Compound; Case; Method; Remark; Overall barrier (without zero-point energy) [eV]; Zero-point correction to the barrier [eV]; Rate prefactor (300 °C) [s⁻¹]
H diffusion away from the bulk at the Si-terminated Mo3Si(110) surface; H coverage 10.3 atoms/nm² (7 per cell), most weakly bound atom moving from its most stable subsurface site (depth ≤ 2.15 Å) to its most stable surface site, the rest staying adsorbed; rev-vdW-DF2; "not checked against measurements; a lower route may have been missed"; 0.39; -0.06; 1.2e+13